[transition-state theory on r²SCAN+rVV10] Mo (110), bare, reaction MoCl5 → MoCl4* + Cl* at a full inhibitor layer of butylphosphonic acid (bound by BuPO3H2 → PC4H10O3* + ½ H2; 5.9 per nm²), less one molecule per cell,, 1.54 nm² surface unit cell, gas-phase pressure of 10 Pa (remark: not checked against measurements; a product has no bond to the surface, and might desorb; an unconfirmed saddle; each molecule is taken to wait as the bound ion; the inhibitors move aside, over an unknown barrier; the reference layer relaxed to a lower form; with estimated vibrations): log10(k_rev/s⁻¹) at 400 °C = 3.6
[r²SCAN + T-matrix and Boltzmann transport] zinc-blende AlAs (F-43m), interstitial Ni, neutral, 1e20 defects/cm³, 300 K, relaxation-time approximation (remark: this method missed its lab check): 50% accumulation frequency of the lattice thermal conductivity = 1.5 THz, phonon mean free path at 50% cumulative thermal conductivity = 340 nm
[detailed balance with unit sticking on r²SCAN+rVV10//rev-vdW-DF2] CH3I on the silicon-terminated PtSi(011) surface, Miller index referred to axes b < a < c (remark: the same calculation in rev-vdW-DF2 missed its lab check on binding energies): log10 of the rate constant for desorption in s⁻¹ at 200 °C = 8.4, log10 of the rate constant for desorption in s⁻¹ at 300 °C = 9.5, log10 of the rate constant for desorption in s⁻¹ at 400 °C = 10.2
[r²SCAN ΔSCF] amorphous In-Ga-Zn oxide (In:Ga:Zn = 4:2:3), Zn atom (with a share of the trapped electrons; neighbours O at 1.93, 2.00 and 2.08 Å; nearest metal In at 2.52 Å; 1.8 Å from the defect) at an O vacancy holding one H (charge -1; as H on metal; the missing O was bonded to 1 In, 1 Ga and 1 Zn; nearest metals Zn at 1.8 Å, In at 1.8 Å, In at 2.8 Å, In at 2.9 Å and Ga at 3.1 Å) (remark: not checked against measurements; a learned potential made the glass; metals trap two of the electrons, and in HSE06 such forms are almost never as stable as charge +1; without the cell's charged background, about 0.2 eV higher per unit of positive charge): Zn 2p XPS binding energy shift vs. the mean over Zn atoms in the defect-free film = -0.13 eV